Calculated properties

crystal & space group & theory & result \\
\hline
Sr₂MnNi₃As₄ & P4̄m2 & r2SCAN + spin-orbit coupling & manganese orbital moment m_orb for S ∥ c 0.015 μ_B; manganese orbital moment m_orb for S ∥ a 0.016 μ_B \\
ScFe₅Ga₇ & Imm2 & r2SCAN + spin-orbit coupling & scandium orbital moment m_orb for S ∥ c -0.007 μ_B; scandium orbital moment m_orb for S ∥ a -0.015 μ_B \\
Ta₃Fe₂Ru & P4/mmm & r2SCAN + spin-orbit coupling & ruthenium orbital moment m_orb for S ∥ a 0.005 μ_B \\
Y6MnAl2 & P-62m & r2SCAN + spin-orbit coupling & manganese orbital moment m_orb for S ∥ c 0.002 μ_B; manganese orbital moment m_orb for S ∥ a 0.004 μ_B \\
Fe₄Rh₅Pd₂ & C2/m & r2SCAN + spin-orbit coupling & orbital moment μ_L of Pd for b-axis magnetisation 0.037 μ_B; μ_orb of Pd (spins ∥ [304]) 0.039 μ_B \\
Cr₂Mn₃C₂ & C2/c & r2SCAN + spin-orbit coupling & chromium orbital moment m_orb for the [−0.01 0 1] spin direction -0.013 μ_B; orbital moment μ_L of Cr for b-axis magnetisation -0.011 μ_B \\
MgZr₂Co₂ & Immm & r2SCAN + spin-orbit coupling & zirconium orbital moment m_orb for S ∥ c -0.004 μ_B; cobalt orbital moment m_orb for S ∥ c 0.052 μ_B \\
Y₂TiAl₃ & R3̄m & r2SCAN + spin-orbit coupling & titanium orbital moment m_orb for S ∥ c -0.012 μ_B \\